Crystal	Space group	Case	Method	Field gradient Vzz at Cu [10²¹ V/m²]	Asymmetry η of the gradient at Cu	Quadrupole coupling of ⁶³Cu [MHz]	Quadrupole resonance frequency of ⁶³Cu [MHz]
monoclinic CuO	C2/c	element: Cu	r2SCAN+U+rVV10	-5.80	0.28	30.84	15.62